Within ωB97X-D3(BJ), gaseous WOF4(OMe2) (name: (dimethyl ether)tetrafluorooxotungsten) is found to have a ZPVE of 2.612 eV.